gaseous Al(N(CH3)2)(CH3)2 by ωB97X-D3(BJ) => total dipole moment 0.17 D
gaseous Zr(C7H13N2)2(NEt2)2 (C7H13N2 has SMILES CN=C(C)C=C(C)[N-]C), from the crystal with space group P21/c, 4 formula units per primitive cell by rev-vdW-DF2 => permanent dipole moment 1.96 D, d_avg(Zr–N) 2.228 Å
gaseous GaMe2(SiH3), name: dimethyl(silyl)gallium by ωB97M-V without VV10//ωB97X-D3(BJ) => permanent dipole moment 1.07 D
gaseous Mo(CH3O)(OH)F4 by ωB97X-D3(BJ) => total dipole moment 2.95 D
gaseous AlBr2Cl by PBE0-D3(BJ) => total dipole moment 0.24 D, highest occupied molecular orbital energy -8.76 eV, calculated HOMO/LUMO gap, ΔE(H-L) 7.11 eV, E_ZPE 10.6 kJ mol⁻¹, S°(298 K) 344 J/(mol K)
gaseous TiMe4, name: tetramethyltitanium by ωB97M-V without VV10//ωB97X-D3(BJ) => permanent dipole moment 0.01 D
gaseous YF2, name: yttrium difluoride by ωB97M-V without VV10//ωB97X-D3(BJ) => permanent dipole moment 2.86 D
gaseous Zn(MeCp)2 by PBE0-D3(BJ) => permanent dipole moment 1.57 D, highest occupied molecular orbital (HOMO) energy -5.69 eV, calculated HOMO-LUMO separation 5.12 eV, vibrational zero-point energy 580.8 kJ mol⁻¹, S°(298 K) 495 J/(mol K), harmonic vibrational frequency of the most intense IR band 802 cm-1
single gas-phase pair of neutral Sr and W atoms, lowest electronic state found, positive if the W end is positive by scalar-relativistic r²SCAN => dipole moment with the atoms 0.8 Å apart -1.16 D, dipole moment with the atoms 0.9 Å apart -0.57 D, dipole moment with the atoms 1 Å apart -0.56 D, dipole moment with the atoms 1.1 Å apart -0.41 D, dipole moment with the atoms 1.2 Å apart -0.36 D, dipole moment with the atoms 1.3 Å apart -0.50 D
gaseous ScOCl, name: chlorooxoscandium by ωB97M-V without VV10//ωB97X-D3(BJ) => permanent dipole moment 5.87 D
gaseous AsH2Et, name: ethylarsine by ωB97M-V without VV10//ωB97X-D3(BJ) => permanent dipole moment 0.99 D
an isolated pair of neutral Al and Ge atoms, lowest electronic state found, positive if the Ge end is positive by scalar-relativistic r²SCAN => dipole moment with the atoms 0.5 Å apart 0.72 D, dipole moment with the atoms 0.6 Å apart -1.28 D, dipole moment with the atoms 0.7 Å apart -0.37 D, dipole moment with the atoms 0.8 Å apart -0.48 D, dipole moment with the atoms 0.9 Å apart -0.68 D, dipole moment with the atoms 1 Å apart -0.86 D
gaseous SnHMe3 by PBE0-D3(BJ) => permanent dipole moment 0.58 D, highest occupied molecular orbital (HOMO) energy -7.83 eV, calculated HOMO-LUMO separation 7.56 eV, vibrational zero-point energy 300.8 kJ mol⁻¹, S°(298 K) 370 J/(mol K), harmonic vibrational frequency of the most intense IR band 1889 cm-1
gaseous InH(NEtMe), name: (ethylmethylamido)hydridoindium by ωB97M-V without VV10//ωB97X-D3(BJ) => permanent dipole moment 0.82 D
gaseous Ta(NtBu)(OH)3, name: (tert-butylimido)trihydroxotantalum by ωB97M-V without VV10//ωB97X-D3(BJ) => permanent dipole moment 2.47 D
single gas-phase pair of neutral Mg and Al atoms, lowest electronic state found, positive if the Al end is positive by scalar-relativistic r²SCAN => dipole moment with the atoms 0.8 Å apart -0.55 D, dipole moment with the atoms 0.9 Å apart -0.61 D, dipole moment with the atoms 1 Å apart -0.67 D, dipole moment with the atoms 1.1 Å apart -0.74 D, dipole moment with the atoms 1.2 Å apart -0.81 D, dipole moment with the atoms 1.3 Å apart -0.89 D
gaseous HfF2Cl, name: chlorodifluorohafnium by ωB97M-V without VV10//ωB97X-D3(BJ) => permanent dipole moment 0.08 D
gaseous ZrS2, name: zirconium disulfide by ωB97M-V without VV10//ωB97X-D3(BJ) => permanent dipole moment 7.21 D
gaseous Sr(OMe)2 by PBE0-D3(BJ) => permanent dipole moment 4.07 D, highest occupied molecular orbital (HOMO) energy -6.17 eV, calculated HOMO-LUMO separation 4.84 eV, vibrational zero-point energy 210.7 kJ mol⁻¹, S°(298 K) 400 J/(mol K), harmonic vibrational frequency of the most intense IR band 1179 cm-1
gaseous ZnCpCl by PBE0-D3(BJ) => permanent dipole moment 3.02 D, highest occupied molecular orbital (HOMO) energy -7.20 eV, calculated HOMO-LUMO separation 6.37 eV, vibrational zero-point energy 221.9 kJ mol⁻¹, S°(298 K) 346 J/(mol K), harmonic vibrational frequency of the most intense IR band 817 cm-1
gaseous SnH2(NMe3) by PBE0-D3(BJ) => permanent dipole moment 4.45 D, highest occupied molecular orbital (HOMO) energy -5.50 eV, calculated HOMO-LUMO separation 4.81 eV, vibrational zero-point energy 354.6 kJ mol⁻¹, S°(298 K) 371 J/(mol K), harmonic vibrational frequency of the most intense IR band 1673 cm-1
gaseous Al(triaz)3, triaz: 1,3-diisopropyltriazenido by PBE0-D3(BJ) => permanent dipole moment 0.14 D, highest occupied molecular orbital (HOMO) energy -6.02 eV, calculated HOMO-LUMO separation 5.47 eV, vibrational zero-point energy 1620.0 kJ mol⁻¹, S°(298 K) 866 J/(mol K), harmonic vibrational frequency of the most intense IR band 1440 cm-1
single gas-phase pair of neutral Zr and Sn atoms, lowest electronic state found, positive if the Sn end is positive by scalar-relativistic r²SCAN => dipole moment with the atoms 0.3 Å apart -1.25 D, dipole moment with the atoms 0.35 Å apart -3.04 D, dipole moment with the atoms 0.4 Å apart 0.75 D, dipole moment with the atoms 0.45 Å apart -1.20 D, dipole moment with the atoms 0.5 Å apart -3.72 D, dipole moment with the atoms 0.6 Å apart -4.63 D
single gas-phase pair of neutral Nb and Hf atoms, lowest electronic state found, positive if the Hf end is positive by scalar-relativistic r²SCAN => dipole moment with the atoms 0.8 Å apart -0.14 D, dipole moment with the atoms 0.9 Å apart -0.10 D, dipole moment with the atoms 1 Å apart -0.41 D, dipole moment with the atoms 1.1 Å apart -0.47 D, dipole moment with the atoms 1.2 Å apart -0.37 D, dipole moment with the atoms 1.3 Å apart -0.25 D
gaseous Nb(NEt2), name: (diethylamido)niobium by ωB97M-V without VV10//ωB97X-D3(BJ) => permanent dipole moment 0.37 D
single gas-phase pair of neutral Ni and Bi atoms, lowest electronic state found, positive if the Bi end is positive by scalar-relativistic r²SCAN => dipole moment with the atoms 0.35 Å apart -2.59 D, dipole moment with the atoms 0.4 Å apart -1.80 D, dipole moment with the atoms 0.45 Å apart -4.23 D, dipole moment with the atoms 0.5 Å apart -4.38 D, dipole moment with the atoms 0.6 Å apart -2.74 D, dipole moment with the atoms 0.7 Å apart -1.17 D
gaseous SbH2F, name: fluorodihydridoantimony by ωB97M-V without VV10//ωB97X-D3(BJ) => permanent dipole moment 2.54 D
gaseous V(vinyl)Cl3, name: trichloro(vinyl)vanadium by ωB97M-V without VV10//ωB97X-D3(BJ) => permanent dipole moment 2.25 D
single gas-phase pair of neutral Pd and Ba atoms, lowest electronic state found, positive if the Ba end is positive by scalar-relativistic r²SCAN => dipole moment with the atoms 0.35 Å apart 0.65 D, dipole moment with the atoms 0.4 Å apart 1.47 D, dipole moment with the atoms 0.45 Å apart 3.49 D, dipole moment with the atoms 0.5 Å apart 0.84 D, dipole moment with the atoms 0.6 Å apart -1.65 D, dipole moment with the atoms 0.7 Å apart 2.25 D
single gas-phase pair of neutral H and Na atoms, lowest electronic state found, positive if the Na end is positive by scalar-relativistic r²SCAN => dipole moment with the atoms 0.25 Å apart 1.54 D, dipole moment with the atoms 0.3 Å apart 1.57 D, dipole moment with the atoms 0.35 Å apart 1.59 D, dipole moment with the atoms 0.4 Å apart 1.62 D, dipole moment with the atoms 0.45 Å apart 1.68 D, dipole moment with the atoms 0.5 Å apart 1.79 D
gaseous HfCl3(NHtBu), name: (tert-butylamido)trichlorohafnium by ωB97M-V without VV10//ωB97X-D3(BJ) => permanent dipole moment 3.50 D
gaseous SF4, name: sulfur tetrafluoride by ωB97M-V without VV10//ωB97X-D3(BJ) => permanent dipole moment 0.69 D